Simulation summary

r2SCAN+rVV10 run on a bilayer of GaSe-type Ga2SSe (S-Ga-Ga-Se from the bottom) on H-MoTe2 with its upper layer shifted 7/12 of the cell's long diagonal from AbA AccA stacking, sites lettered from the bottom, anions in capitals, strained to a common lattice, AbA BaaB is at 1/3 (remark: not checked against measurements) finished: energy relative to AbA BaaB stacking = 17.07 meV per unit cell, spacing of the atomic planes bounding the van der Waals gap = 3.485 angstrom, potential step ΔV (upper minus lower vacuum) = 251.8 mV